Simulation summary

Q: What does HSE06 hybrid DFT give for a neutral vacancy on the tantalum sublattice (site 2 of 2) in ordered Ta2.5Nb0.5Rh (space group P-4m2) (32-atom cell, from the pure elements) (remark: doubtful: it includes the strain energy of another functional's geometry)?
A: The defect formation energy is 3.76 eV.

Q: What does HSE06 hybrid DFT give for neutral lithium at an interstitial site in SnSrK2Cl6 (space group R3) (30-atom cell, from the pure elements) (remark: doubtful: it includes the strain energy of another functional's geometry)?
A: The defect formation energy is -0.23 eV.

Task: estimate the r2SCAN meta-GGA result for a neutral Ga vacancy (5-fold site) in La2Pt4NiGa3 (space group P-4m2) (30-atom cell, from the pure elements).
Answer: defect formation energy 2.09 eV

Task: estimate the MACE-MPA-0 (machine-learned potential) result for a neutral vacancy on the tantalum sublattice in Al3Ru6Ta2Ti (space group P-3m1) (36-atom cell, from the pure elements).
Answer: defect formation energy 4.53 eV

Task: estimate the HSE06 hybrid DFT result for a neutral titanium antisite on the niobium site in Ti2NbHf2C5 (space group R-3m) (40-atom cell, from the pure elements) (remark: doubtful: it includes the strain energy of another functional's geometry).
Answer: defect formation energy -0.49 eV

Q: What does DFT (PBEsol) give for a neutral vacancy on the lanthanum sublattice in RuY2LaCa (space group P4/mmm) (30-atom cell, from the pure elements)?
A: The defect formation energy is 2.02 eV.

Q: What does r2SCAN meta-GGA give for a neutral arsenic antisite on the nitrogen site (site 2 of 3) in Ga2NAs (space group Pm) (24-atom cell, from the pure elements)?
A: The defect formation energy is -0.65 eV.

Task: estimate the DFT (PBEsol) result for a neutral Bi vacancy (site 2 of 2) in La6Bi3SbTe2 (space group C2/m) (36-atom cell, from the pure elements) (remark: doubtful: it relaxed to a cell whose proportions differ from the given one's by over 8%).
Answer: defect formation energy 3.24 eV

Q: What does PET-OMAD-S (machine-learned potential) give for a neutral vacancy on the nitrogen sublattice (site 2 of 4) in Al3Ga2N4P (space group R3m) (30-atom cell, from the pure elements)?
A: The defect formation energy is 3.08 eV.

Task: estimate the DFT (PBEsol) result for a neutral Ti-on-Ga antisite (site 1 of 2) in Ti2Ga5 (space group P4/mbm) (42-atom cell, Ga-rich).
Answer: defect formation energy 2.59 eV

Task: estimate the DFT (PBEsol) result for neutral oxygen at an interstitial site in InNiNb4C2 (space group P-6m2) (32-atom cell, from the pure elements).
Answer: defect formation energy -1.26 eV

Task: estimate the DFT (PBEsol) result for a neutral platinum antisite on the copper site in AlCuPt2 (space group I4/mmm) (32-atom cell, from the pure elements).
Answer: defect formation energy 0.64 eV